Computed values

According to harmonic transition-state theory on RPBE//rev-vdW-DF2, the reaction SiH3CH3* → CH3* + SiH3* on Co/Si-terminated CoSi(100) precovered with 13.7 Si per nm² (1.17 nm² cell) (remark: the reactant is unbound in this method, so this means little) has a log10 of the forward rate constant in s⁻¹ (200 °C) of -9.8, a log10 of the forward rate constant in s⁻¹ (300 °C) of -6.2 and a log10 of the forward rate constant in s⁻¹ (400 °C) of -3.6.

According to harmonic transition-state theory on RPBE//rev-vdW-DF2, the surface reaction Mo(acac)2(ads) + H(ads) → Mo(acac)(ads) + Hacac(ads) on Mo(111) (Hacac: acetylacetone (enol), acac: acetylacetonate) (remark: a much lower path may exist; only an estimate, as no saddle converged) has a log10 of the forward rate constant in s⁻¹ (200 °C, per site at unit coverages) of -35.3, a log10 of the forward rate constant in s⁻¹ (300 °C, per site at unit coverages) of -26.9, a log10 of the forward rate constant in s⁻¹ (400 °C, per site at unit coverages) of -21.0 and a log10 of the backward rate constant in s⁻¹ (300 °C, per site at unit coverages) of -18.0.

At the harmonic transition-state theory on optB88-vdW//rev-vdW-DF2 level, the reaction Al(CH3)Cl2* → Al(CH3)Cl* + Cl* on Al/Co-terminated CoAl(110) precovered with 13.2 Al per nm² (0.91 nm² cell) (remark: the same calculation in rev-vdW-DF2 missed its lab check on clean surfaces' barriers; a bond is so stretched that an adsorbate may be little more than its pieces; the saddle has no imaginary mode on a rigid slab; may be too fast, as any rise to the separated fragments isn't counted; a reactant or product has no intact minimum; further bonds break past the saddle) shows a log10 of the forward rate constant in s⁻¹ (200 °C) of 8.5, a log10 of the forward rate constant in s⁻¹ (300 °C) of 9.1 and a log10 of the forward rate constant in s⁻¹ (400 °C) of 9.6.

At the harmonic transition-state theory on r2SCAN+rVV10//rev-vdW-DF2 level, the reaction Rh(cod)(Cp)* → Rh(cyclo[CCHCHCHCH])(cod)* + H* on Rh(100) (cod: 1,5-cyclooctadiene) (remark: the same calculation in rev-vdW-DF2 missed its lab check on barriers) shows a log10 of the forward rate constant in s⁻¹ (200 °C) of 6.5, a log10 of the forward rate constant in s⁻¹ (300 °C) of 7.6, a log10 of the forward rate constant in s⁻¹ (400 °C) of 8.4 and a log10 of the reaction probability per collision from the gas (300 °C) of 0.0.

At the harmonic transition-state theory on RPBE//rev-vdW-DF2 level, the reaction AlH3(N(CH3)3)* → AlH3* + N(CH3)3* on Al-terminated γ-TiAl(110) precovered with 8.8 CH3 per nm² (1.37 nm² cell) (remark: the surface itself rearranges; the layer rearranges into a lower form than its reference; it may split as it lands; counts from the reactant's rearranged layer; the search may have missed a lower arrangement of the layer; may include a further rebuilding of the surface; the layer is metastable; only an estimate, as no saddle converged; may be too fast, as any rise to the separated fragments isn't counted) shows a log10 of the forward rate constant in s⁻¹ (200 °C) of 13.0, a log10 of the forward rate constant in s⁻¹ (300 °C) of 13.1 and a log10 of the forward rate constant in s⁻¹ (400 °C) of 13.1.

At the harmonic transition-state theory on RPBE//rev-vdW-DF2 level, the reaction PF3* → PF2* + F* on Al/Ru-terminated RuAl(110) shows a log10 of the forward rate constant in s⁻¹ (200 °C) of 5.2, a log10 of the forward rate constant in s⁻¹ (300 °C) of 6.6, a log10 of the forward rate constant in s⁻¹ (400 °C) of 7.6, a log10 of the backward rate constant in s⁻¹ (300 °C, per site at unit coverages) of 3.7 and a log10 of the reaction probability per collision from the gas (300 °C) of 0.0.

At the harmonic transition-state theory on RPBE//rev-vdW-DF2 level, the reaction Sc(cyclo[CCHCHCHCH])CpCl* → ScCpCl* + cyclo[CCHCHCHCH]* on Al/Sc-terminated Al3Sc(111) (remark: an adsorbate's ring lies on the surface, and has nearly left its metal) shows a log10 of the forward rate constant in s⁻¹ (200 °C) of 7.4, a log10 of the forward rate constant in s⁻¹ (300 °C) of 8.3 and a log10 of the forward rate constant in s⁻¹ (400 °C) of 9.0.

At the harmonic transition-state theory on RPBE//rev-vdW-DF2 level, the elementary step Ni(CH$_{2}$CHCH$_{2}$)* + * → Ni(CH$_{2}$CHCH)* + H* on Ni$_{2}$Al$_{3}$(10$\bar{1}$1) with Al termination shows a log10 of the forward rate constant in s⁻¹ (200 °C) of 1.7, a log10 of the forward rate constant in s⁻¹ (300 °C) of 3.6, a log10 of the forward rate constant in s⁻¹ (400 °C) of 4.9 and a log10 of the backward rate constant in s⁻¹ (300 °C, per site at unit coverages) of 4.2.

At the harmonic transition-state theory on rev-vdW-DF2 level, the reaction Ni(CH2CHCH2)(Cp)* → Ni(CH2CHCH)(Cp)* + H* on Ni/Si-terminated NiSi(111) precovered with 1.7 CH2CHCH2 per nm² (1.16 nm² cell) (remark: this method missed its lab check on clean surfaces' barriers; may be too fast, as any rise to the separated fragments isn't counted) shows a log10 of the forward rate constant in s⁻¹ (200 °C) of 2.8, a log10 of the forward rate constant in s⁻¹ (300 °C) of 4.7, a log10 of the forward rate constant in s⁻¹ (400 °C) of 6.0 and a log10 of the reaction probability per collision from the gas (300 °C, if the layer doesn't block it) of 0.0.

According to harmonic transition-state theory on optB88-vdW//rev-vdW-DF2, SiHOC(CH$_{3}$)(CHC(CH$_{3}$)(O))(a) → acac(a) + SiH(a) on CoSi$_{2}$ (110) with Co/Si termination (acac: acetylacetonate) (remark: the same calculation in rev-vdW-DF2 missed its lab check on barriers; the surface itself rearranges; only an estimate, as no saddle converged) has a log10 of the forward rate constant in s⁻¹ (200 °C) of 9.3, a log10 of the forward rate constant in s⁻¹ (300 °C) of 9.9, a log10 of the forward rate constant in s⁻¹ (400 °C) of 10.3 and a log10 of the backward rate constant in s⁻¹ (300 °C, per site at unit coverages) of 7.9.

At the harmonic transition-state theory on optB88-vdW//rev-vdW-DF2 level, the reaction PtF6* → PtF5* + F* on Si-terminated PtSi(011) (axes b < a < c) precovered with 17.7 Pt per nm² (1.58 nm² cell) (remark: the same calculation in rev-vdW-DF2 missed its lab check on clean surfaces' barriers; may be too fast, as any rise to the separated fragments isn't counted) shows a log10 of the forward rate constant in s⁻¹ (200 °C) of 4.1, a log10 of the forward rate constant in s⁻¹ (300 °C) of 5.6, a log10 of the forward rate constant in s⁻¹ (400 °C) of 6.6 and a log10 of the reaction probability per collision from the gas (300 °C) of 0.0.

According to harmonic transition-state theory on r2SCAN+rVV10//rev-vdW-DF2, SiH$_{4}$(ads) → SiH$_{3}$(ads) + H(ads) on NbSi$_{2}$(10$\bar{1}$2) (Si termination, Nb precoverage 16.9 nm⁻²) (1.53 nm² cell) (remark: the same calculation in rev-vdW-DF2 missed its lab check on clean surfaces' barriers; the surface itself rearranges; the layer rearranges into a lower form than its reference; an adsorbed state may be short-lived; it may split as it lands; counts from the reactant's rearranged layer; the layer is metastable) has a log10 of the forward rate constant in s⁻¹ (200 °C) of 12.8, a log10 of the forward rate constant in s⁻¹ (300 °C) of 12.8 and a log10 of the forward rate constant in s⁻¹ (400 °C) of 12.8.

At the harmonic transition-state theory on r2SCAN+rVV10//rev-vdW-DF2 level, splitting of BH$_{2}$OC(CH$_{3}$)(CHC(CH$_{3}$)(O))* on Co(0001) into co-product adsorbates acetylacetonate (acac*) and BH$_{2}$* (acac: acetylacetonate) (remark: the same calculation in rev-vdW-DF2 missed its lab check on barriers; a lower, chelated state may have been missed) shows a log10 of the forward rate constant in s⁻¹ (200 °C) of 4.1, a log10 of the forward rate constant in s⁻¹ (300 °C) of 5.7 and a log10 of the forward rate constant in s⁻¹ (400 °C) of 6.9.

According to harmonic transition-state theory on rev-vdW-DF2, the reaction SiH3Cl* → SiH2Cl* + H* on Ru/Si-terminated CsCl-type RuSi(110) precovered with 13.4 O per nm² (0.97 nm² cell) (remark: this method missed its lab check on clean surfaces' barriers; the surface itself rearranges; the layer rearranges into a lower form than its reference; it may split as it lands; the layer has a lower arrangement that the search missed; counts from the reactant's rearranged layer; may include a further rebuilding of the surface; may be too fast, as any rise to the separated fragments isn't counted) has a log10 of the forward rate constant in s⁻¹ (200 °C) of -5.5, a log10 of the forward rate constant in s⁻¹ (300 °C) of -2.6 and a log10 of the forward rate constant in s⁻¹ (400 °C) of -0.6.

According to harmonic transition-state theory on optB88-vdW//rev-vdW-DF2, the reaction Ru(EtCp)(dmpd)* → Ru(dmpd)* + (EtCp)* on Ru(10-15) precovered with 1.2 dmpd per nm² (1.69 nm² cell, dmpd: 2,4-dimethylpentadienyl) (remark: the same calculation in rev-vdW-DF2 missed its lab check on clean surfaces' barriers; the barrier may be far too high, as the path may not begin at the reactant's lowest pose; may be too fast, as any rise to the separated fragments isn't counted) has a log10 of the forward rate constant in s⁻¹ (200 °C) of 7.4, a log10 of the forward rate constant in s⁻¹ (300 °C) of 8.4, a log10 of the forward rate constant in s⁻¹ (400 °C) of 9.1 and a log10 of the reaction probability per collision from the gas (300 °C, if the layer doesn't block it) of 0.0.

At the harmonic transition-state theory on r2SCAN+rVV10//rev-vdW-DF2 level, the reaction Al(N(CH3)2)3Cl* → Al(N(CH3)2)2Cl* + N(CH3)2* on Al/Cu-terminated θ-CuAl2(101) (remark: the same calculation in rev-vdW-DF2 missed its lab check on barriers; the surface itself rearranges; the barrier may be too low, as DFT didn't follow the whole path) shows a log10 of the forward rate constant in s⁻¹ (200 °C) of 11.6, a log10 of the forward rate constant in s⁻¹ (300 °C) of 11.8, a log10 of the forward rate constant in s⁻¹ (400 °C) of 12.0 and a log10 of the backward rate constant in s⁻¹ (300 °C, per site at unit coverages) of 4.3.